DFT results

compound  space group  system  theory  remark  result
Li2Ag3  I4/mmm  +2.4% biaxial strain in the (001) plane, other dimensions held  r2SCAN meta-GGA  doubtful: the k-mesh, or the interpolation on it, may be too coarse  electronic DOS in a window of about ±0.2 eV centered on the Fermi energy 0.269 states/eV per atom
In2Ga2S3Te  -  sheet  DFT (PBE)  -  electron affinity (EA) 4.43 eV
SrAl₂TiO₆  No. 155  -  DFT (PBE)  -  m_e* 1.33 m_0
Cu3Co2Ni  P4/mmm  -  EAM (force field)  -  volume 11.4 A^3/atom
SnHg₃S₃Te  No. 25  -  DFT (PBE)  doubtful: it includes the strain energy of another functional's geometry  ΔH_f -0.09 eV per atom
Sr₃CoAlO₆  No. 167  -  PBE+U  -  volume 12.7 A^3/atom
BaCrSb₂  No. 139  -  WC  -  calculated band gap E_g 0.00 eV
MnCoPdNi  No. 47  (001) plane strained biaxially by -0.5%  DFT (PBEsol)  -  net spin moment 1.35 μB/atom